a shorted capacitor of polar (Pca21) Hf0.5Zr0.5O2 (001) between Ti-ended TiN(111) electrodes, 8 cation planes thick, ordered alloy, rock-salt TiN strained to fit the film, abrupt single-domain model, polarization counted from cubic fluorite, with 1/2 O added for each outermost cation at its top interface, at the top electrode / r2SCAN+rVV10 (remark: this method missed its lab check; electrons in the film probably pin an interface's barrier; includes any change in the interface's bonding) / ferroelectric modulation of the electron barrier height (polarisation away from minus towards the electrode) 0.28 eV
a shorted capacitor of polar (Pca21) Hf0.5Zr0.5O2 (001) between Mo(110) electrodes, 8 cation planes thick, ordered alloy, bcc Mo strained to fit the film, abrupt single-domain model, polarization counted from cubic fluorite, with 1/2 N added for each outermost cation at its top interface, at the bottom electrode / LDA on r2SCAN+rVV10 geometries (remark: the same calculation in r2SCAN+rVV10 missed its lab check; includes any change in the interface's bonding) / ferroelectric modulation of the electron barrier height (polarisation away from minus towards the electrode) -0.03 eV
zero-bias junction of FE Hf0.5Zr0.5O2(001) (Pca2_1) with Ta-terminated TaN(111) on both sides, 8 cation planes thick, ordered alloy, rock-salt TaN strained to fit the film, abrupt single-domain model, polarization counted from cubic fluorite, with 1/2 H added for each outermost cation at its top interface, at the bottom electrode / LDA on r2SCAN+rVV10 geometries (remark: the same calculation in r2SCAN+rVV10 missed its lab check; an electrode reconstructed; includes any change in the interface's bonding) / ferroelectric modulation of the electron barrier height (polarisation away from minus towards the electrode) -0.74 eV
ferroelectric Pca2_1 Hf0.5Zr0.5O2(001) film sandwiched between W(110) electrodes under short-circuit conditions, 8 cation planes thick, ordered alloy, bcc W strained to fit the film, abrupt single-domain model, polarization counted from cubic fluorite, with Hf in place of all the outermost cations at its top interface, at the top electrode / PBEsol on r2SCAN+rVV10 geometries (remark: the same calculation in r2SCAN+rVV10 missed its lab check; includes any change in the interface's bonding) / ferroelectric modulation of the electron barrier height (polarisation away from minus towards the electrode) -0.46 eV